Calculated properties

1. isolated neutral Ge–Kr atom pair, spin-polarized (unrestricted), lowest state found: scalar-relativistic r2SCAN twice the total spin projection (2S_z) at 0.6 Å 4, twice the total spin projection (2S_z) at 0.7 Å 2, twice the total spin projection (2S_z) at 0.8 Å 2, twice the total spin projection (2S_z) at 0.9 Å 2, twice the total spin projection (2S_z) at 1 Å 2, twice the total spin projection (2S_z) at 1.1 Å 2